DFT results

We ran HSE06+D3 on a 2D sheet of SiSbSe<sub>3</sub> (R-3) (1-layer-thick film) and found that its average nearest-neighbour interatomic distance is 2.404 Å, its z<sub>max</sub> − z<sub>min</sub> of the atomic positions is 3.660 Å and its lattice constant a is 6.673 Å.
We ran r²SCAN on a (110)-oriented TiVC surface (I4<sub>1</sub>md) (4.3 Å thick film) and found that its average nearest-neighbour interatomic distance is 2.000 Å, its distance between the top and bottom atomic planes of the slab is 2.573 Å and its shortest interatomic distance d<sub>min</sub> is 1.960 Å.
We ran r²SCAN on the (100) surface of Y2Cu2O5 (C2/m) (11.5 Å film) and found that its average nearest-neighbour interatomic distance is 1.970 Å, its distance between the top and bottom atomic planes of the slab is 9.895 Å and its shortest interatomic distance d<sub>min</sub> is 1.865 Å.
When a (100)-oriented BaRu<sub>2</sub>BP surface (I4mm) (6.0 Å thick film) is calculated with GGA-PBEsol, the average nearest-neighbour interatomic distance is 2.358 Å, the distance between the top and bottom atomic planes of the slab is 4.396 Å and the shortest interatomic distance d<sub>min</sub> is 2.024 Å.
When the (001) surface of Sc2N (I41/amd) (9.5 Å film) is calculated with r²SCAN, the average nearest-neighbour interatomic distance is 2.204 Å, the distance between the top and bottom atomic planes of the slab is 7.422 Å and the shortest interatomic distance d<sub>min</sub> is 2.181 Å.
When a (10-11)-oriented SrMn<sub>2</sub>F<sub>6</sub> surface (P-31m) (3.5 Å thick film) is calculated with HSE, the average nearest-neighbour interatomic distance is 2.063 Å, the distance between the top and bottom atomic planes of the slab is 2.469 Å and the shortest interatomic distance d<sub>min</sub> is 2.026 Å.
When a (010)-oriented Y<sub>6</sub>In<sub>5</sub>Ga surface (Cmmm) (15.6 Å thick film) is calculated with r²SCAN, the average nearest-neighbour interatomic distance is 3.187 Å, the distance between the top and bottom atomic planes of the slab is 13.66 Å and the shortest interatomic distance d<sub>min</sub> is 3.136 Å.
We ran GGA-PBEsol on Ge<sub>2</sub>Rh<sub>2</sub>U(100) surface (P4/nmm) (t<sub>film</sub> = 4.1 Å) (remark: not the ground state) and found that its average nearest-neighbour interatomic distance is 2.527 Å, its distance between the top and bottom atomic planes of the slab is 3.092 Å and its shortest interatomic distance d<sub>min</sub> is 2.490 Å.
We ran r²SCAN on a (11-20)-oriented ZrTiB<sub>4</sub> surface (P6/mmm) (9.3 Å thick film) and found that its average nearest-neighbour interatomic distance is 1.975 Å, its distance between the top and bottom atomic planes of the slab is 7.990 Å and its shortest interatomic distance d<sub>min</sub> is 1.705 Å.
When a (10-11)-oriented CaZn<sub>2</sub>Bi<sub>2</sub> surface (P-3m1) (10.4 Å thick film) is calculated with r²SCAN, the average nearest-neighbour interatomic distance is 2.805 Å, the distance between the top and bottom atomic planes of the slab is 7.989 Å and the shortest interatomic distance d<sub>min</sub> is 2.669 Å.
We ran HSE on a (010)-oriented BaWN<sub>3</sub> surface (C2/m) (7.7 Å thick film) and found that its average nearest-neighbour interatomic distance is 1.871 Å, its distance between the top and bottom atomic planes of the slab is 6.190 Å and its shortest interatomic distance d<sub>min</sub> is 1.300 Å.
We ran HSE on a (010)-oriented Sr<sub>6</sub>S<sub>5</sub>Se surface (C2/m) (6.4 Å thick film) and found that its average nearest-neighbour interatomic distance is 2.973 Å, its distance between the top and bottom atomic planes of the slab is 4.197 Å and its shortest interatomic distance d<sub>min</sub> is 2.934 Å.